DFT results

When orthorhombic SrMg2Pt (space group Cmcm, No. 63) is calculated with vdW-DF-C09, the density of states within about 0.2 eV of the Fermi energy is 0.534 states/eV per atom.
We ran HSE06+D3(BJ) on a freestanding sheet of rhombohedral Hf2PSe2 (space group R-3m, No. 166) (layer number N = 1) and found that its density of states within about 0.2 eV of the Fermi energy is 0.243 states/eV per atom.
We ran optB88-vdW on cubic Sr2Rh (space group Fm-3m, No. 225) and found that its density of states within about 0.2 eV of the Fermi energy is 0.908 states/eV per atom and its average Fermi velocity is 3.585 10⁵ m/s.
We ran DFT-PBEsol on the (010) orthorhombic Mg2LaPt surface (space group Cmcm, No. 63) (15.5 Å thick film) and found that its density of states within about 0.2 eV of the Fermi energy is 0.638 states/eV per atom.
When rhombohedral Ba2CaAu (space group R3m, No. 160) is calculated with HISS, the density of states within about 0.2 eV of the Fermi energy is 1.050 states/eV per atom and the average Fermi velocity is 2.588 10⁵ m/s.
We ran hybrid DFT (HSE06) on the (100) monoclinic Hf5CN4 surface (space group C2/m, No. 12) (4.6 Å thick film) (remark: doubtful) and found that its density of states within about 0.2 eV of the Fermi energy is 0.197 states/eV per atom.
When the (110) tetragonal TaPd2Zn surface (space group P4/mmm, No. 123) (4.0 Å thick film) is calculated with r²SCAN+SOC, the density of states within about 0.2 eV of the Fermi energy is 0.745 states/eV per atom.
When the (100) tetragonal Pd8Te surface (space group I4/mmm, No. 139) (8.3 Å thick film) is calculated with DFT (r2SCAN), the density of states within about 0.2 eV of the Fermi energy is 1.122 states/eV per atom.